Computed values

Zn6S5Te [P3m1] by revPBE -> volume per atom 23 Å³ per atom
WHf2SiO8 [P3m1] by PBE -> density of states N(E) averaged over approximately EF ± 0.4 eV 0.379 states/eV per atom